Calculated properties

With PBEsol ΔSCF on r²SCAN geometries, we obtain for a vacant W site in 2H-tungsten diselenide (2H polytype, at the measured lattice, charge 0, atom: Se with 2 W at 2.45 to 2.55 Å, 2.5 Å from the defect) (remark: such values missed their lab check, which had only other elements; the ground state's spin is unsure) an E_B(Se 3d) − E_B(Se 3d, perfect crystal) of -0.91 eV. Calculations on Al on a lattice site adjacent to Se on a lattice site in silicon (charge +1, atom: Se with 3 Si at 2.48 Å and 1 Al at 2.57 Å, part of the defect) with HSE06 ΔSCF on r²SCAN geometries (remark: such values missed their lab check, which had only other elements; one k-point can split like atoms by about 0.3 eV; less sure, as charge may have moved towards the hole) yield a Se 3d core-level binding energy shift relative to substitutional Se on the Si site in charge state 0 of 0.95 eV.